orthorhombic Ba1 O8 Si2 U1 [Cmcm, No. 63], neutral missing O atom (v_{O}) (site 2 of 5), cell size N_atoms = 24 / DD-r2SCANH (remark: doubtful: differences from other cells or methods may come from unequal k-meshes, smearings or other settings) / maximum site-projected spin moment: 1.317 Bohr magnetons
cubic Co2 Sc1 Ti1(110) [Fm-3m, No. 225], d_slab = 6.4 Å / optPBE-vdW / maximum site-projected spin moment: 0.000 Bohr magnetons
trigonal Cr1 O6 Os1 Tl1 [P312, No. 149] / PBEsol+SOC (remark: doubtful: the moment doesn't fit the electron count, so bands are partly filled on this k-mesh) / maximum site-projected spin moment: 1.816 Bohr magnetons / largest magnitude of the atomic orbital moment μL: 0.065 Bohr magnetons
fergusonite GdNbO4 / TASK / maximum site-projected spin moment: 6.748 Bohr magnetons
F12 Mn1 Ta2, 2D form / DFT-PBEsol / maximum site-projected spin moment: 4.356 Bohr magnetons
trigonal Br1 Eu2 H3(11-20) [P-3m1, No. 164], d_slab = 5.9 Å / DFT-r2SCAN / maximum site-projected spin moment: 6.588 Bohr magnetons
monoclinic Au1 C16 Si15 [Cm, No. 8] / DFT-PBEsol (remark: doubtful: the moment doesn't fit the electron count, so bands are partly filled on this k-mesh) / maximum site-projected spin moment: 0.388 Bohr magnetons
CaNi4O8 [R-3m] / r2SCAN+rVV10 / maximum site-projected spin moment: 1.691 Bohr magnetons
triclinic C1 Ni1 O5 [P1, No. 1] / DD-r2SCANH / maximum site-projected spin moment: 1.677 Bohr magnetons
Cs4RuO4 [I4/m], (001) surface, 8.8 Å film / DFT-PBEsol (remark: not the ground state) / maximum site-projected spin moment: 1.073 Bohr magnetons
cubic Al2 Mn1 V1(110) [F-43m, No. 216], d_slab = 16.6 Å / HLE16 / maximum site-projected spin moment: 4.163 Bohr magnetons
Rb3FeO3 [C2/m] / mBEEF / maximum site-projected spin moment: 3.878 Bohr magnetons